DFT results

* Rh2ZnGa [Pmma]: r²SCAN interband ε2 (3 eV) 12, interband ε2 (5 eV) 4.4
* Rh3S4 [Fd-3m]: r²SCAN plasma frequency 1.50 eV, rms Fermi velocity 2.42 ×10⁵ m/s, resistivity times mean free path 58.6 ×10⁻¹⁶ Ω m²
* Ba5(O2)(PO4)3 [P63/m]: HSE sizes of the largest moments within atomic spheres (O) 0.30 μB
* Ba2IrGa7 [P-4m2]: r²SCAN colour CIELAB (L*) 82, colour CIELAB (a*) -1, colour CIELAB (b*) 8, colour CIELAB (C*) 8
* MgZrCu [I4mm]: r²SCAN volume 18.5 Å³ per atom
* ZrAgAuZn [F-43m]: r²SCAN mean Bader basin volume (Zr) 13.8 Å³, mean Bader basin volume (Ag) 19.2 Å³, mean Bader basin volume (Au) 23.5 Å³, mean Bader basin volume (Zn) 14.1 Å³
* RhSnSb [P21/c], Mössbauer hyperfine parameters of 121Sb: r²SCAN isomer shift against InSb (Sb) -0.33 mm/s, quadrupole coupling (Sb) -7.67 mm/s, field gradient Vzz (Sb) 17.5 ×10²¹ V/m², field gradient's asymmetry (Sb) 0.84
* Ca2Ag3InGa4 [P-4m2]: r²SCAN plasma frequency 5.73 eV, rms Fermi velocity 8.27 ×10⁵ m/s, resistivity times mean free path 12.7 ×10⁻¹⁶ Ω m², lowest plasma frequency 4.97 eV, highest plasma frequency 6.08 eV, resistivity times mean free path along best axis 11.0 ×10⁻¹⁶ Ω m²
* Bi2CuHfS5 [Cmc21]: r²SCAN+rVV10 states at the Fermi level per eV per atom of its element (Bi 6s) 0.005, states at the Fermi level per eV per atom of its element (Bi 6p) 0.59, states at the Fermi level per eV per atom of its element (Cu 3d) 0.029, states at the Fermi level per eV per atom of its element (Hf 5d) 0.077, states at the Fermi level per eV per atom of its element (S 3p) 0.065
* Fr5AgSb2 [R-3m]: r²SCAN+rVV10 hole mass (in the ab plane) 0.81 m_e, hole mass (along c) 0.88 m_e
* TlIn2Br2Cl [I4/mmm]: r²SCAN+rVV10 electrons per atom (filled shells, Tl 6s) 1.9, band centre from the valence band top (filled shells, Tl 6s) -4.98 eV, electrons per atom (filled shells, Tl 6p) 0.8, electrons per atom (filled shells, In 5s) 1.9, band centre from the valence band top (filled shells, In 5s) -3.11 eV, electrons per atom (filled shells, In 5p) 0.9
* ZnAu2Cl8 [C2/c]: r²SCAN+rVV10 electrons per atom (filled shells, Zn 3d) 10, band centre from the valence band top (filled shells, Zn 3d) -5.26 eV, electrons per atom (filled shells, Au 5d) 9.0, band centre from the valence band top (filled shells, Au 5d) -3.67 eV, electrons per atom (filled shells, Cl 3p) 5.4, band centre from the valence band top (filled shells, Cl 3p) -1.96 eV
* LaPt2Zn [R-3m]: r²SCAN volume 20.7 Å³ per atom
* Ce8CrS17 [C2/m]: r²SCAN site moments (Cr) 2.61 μB
* Y6RhBr10 [P-1]: r²SCAN+rVV10 electron density of states mass 5.2 m_e, effective density of conduction states at 300 K 3e+20 per cm³, distance to the next conduction band of its spin 0.55 eV, distance to the conduction bottom of the other spin 0.60 eV, hole mass 1.3 m_e, hole density of states mass 1.6 m_e
* RhPtZn [Pm]: r²SCAN electrons per atom (filled shells, Rh 4d) 8.4, band centre from the Fermi level (filled shells, Rh 4d) -2.46 eV, electrons per atom (filled shells, Pt 5d) 9.1, band centre from the Fermi level (filled shells, Pt 5d) -3.45 eV, electrons per atom (filled shells, Zn 3d) 10, band centre from the Fermi level (filled shells, Zn 3d) -7.11 eV